GeS, ultrathin sheet, on the lattice of GeSe
functional: DFT-LDA
remark: doubtful
CBM effective mass: 0.26 m0

rhombohedral Sb, -2% biaxial strain in the (0001) plane
functional: DFT (PBE)
remark: doubtful
D(E) averaged from about 0.2 eV below to about 0.2 eV above E_F: 0.121 states/eV per atom

Sr4AlGa3Si4H4 (P3m1)
functional: DFT (PBEsol)
remark: without LO-TO splitting
highest-frequency Γ mode without LO–TO splitting: 1213 cm⁻¹

VCuI2F (P2/m)
functional: HSEsol
magnetic moment: 0.6 μ_B/atom

rock-salt NaBr (Fm-3m), at 6 GPa
functional: r2SCAN meta-GGA
lattice constant a: 5.597 angstrom
density: 3.899 g/cm3
average nearest-neighbor distance: 2.798 angstrom
shortest bond length from Br to its first coordination sphere: 2.798 angstrom
maximum distance from Br to its first-shell neighbors: 2.798 angstrom
volume change: -16.02 %
experiment: NaBr (rock salt, Fm-3m) at ambient pressure: density = 3.203 g/cm³ (298 K, X-ray density); NaBr (rock-salt, Fm-3m) at ambient pressure: a = 5.97 Å (298 K)

CoNi3Si8 (R-3m), +1.12% shear strain between [1-100] and [11-20]
functional: DFT-LDA
computed E_gap: 0.0 eV

TiGeO4 (Cmmm)
functional: DFT (PBE)
computed smallest valence-to-conduction band gap at the same k-point: 1.196 eV

W3MoS2Te6 (Pm), -3.6% uniaxial strain along [100]
functional: r²SCAN+D3(BJ)
lattice constant a: 6.031 angstrom
lattice parameter b: 3.432 angstrom
c-axis length: 13.93 angstrom
density: 8.510 g/cm3
average nearest-neighbor distance: 2.577 angstrom
shortest bond length from W to its first coordination sphere: 2.400 angstrom